* dication [Mo(C₂H₃O₂)(H₂O)₅]²⁺ in water, octahedral, quartet, ligand bound by 1 carboxyl O; ligand, in any protonation state: acetate: ωB97M-V/SMD//B3LYP-D4 with no outer waters Mo IAO atomic charge 1.56 e, q_IAO(OAc) -0.54 e, ⟨q_IAO⟩ of the H₂O ligands 0.20 e, net atomic charge of the most positive H from IAO population analysis 0.451 e, spin population ρs(Mo) 2.88